Computed values

gallium nitride, pair made of interstitial Li and a Sc-on-Ga substitution (Li_i–Sc_Ga), charge +1, atom: N with 1 Li at 1.90 Å, 3 Ga at 1.98 to 2.00 Å and 1 Sc at 2.08 Å, 1.9 Å from the defect
functional: HSE06 ΔSCF on r2SCAN geometries
remark: such values missed their lab check
N 1s BE shift vs. pristine crystal: 0.22 eV

4H-silicon carbide, pair made of a vanadium-on-Si substitution and a S-on-C substitution, 4H polytype, charge +1, spin 1, on the quasi-cubic site of C and the quasi-cubic site of Si, about C3v symmetry, nucleus: Si with 4 C at 1.85 to 1.93 Å, 2.71 Å from the atom with the most spin, mean of 3 alike
functional: r2SCAN on HSE06 geometries
remark: the isotropic part lacks core polarization
Si-29 contact hyperfine constant: -18.6 MHz
²⁹Si anisotropic hyperfine parameter b (with A∥ = a + 2b): -0.86 MHz

bare (100)-oriented copper surface, Cl atom (in ClH2Si; bonded to Si, and to Cu of the surface) of reacted SiH2Cl2 (split into ClH2Si (on Cu) and Cl (on Cu)), coverage 0.99 per nm²
functional: RPBE ΔSCF on r2SCAN+rVV10 geometries
remark: not checked against measurements; other products may be lower
ΔBE(Cl 2p3/2) vs. Cl bonded to Si in SiH2Cl2(g) (adsorbate-free surface work function Φ added): -2.78 eV

gaseous FeBr, name: iron monobromide
functional: binary-encounter-Bethe (BEB) theory on G0W0 levels//ωB97X-D3(BJ)
remark: not checked against measurements; a ground state's spin is unsure
total EI cross section (70 eV): 8.44 Å²
total EI cross section (100 eV): 8.03 Å²
total EI cross section (200 eV): 6.35 Å²
total EI cross section (500 eV): 3.85 Å²
total EI cross section (1000 eV): 2.38 Å²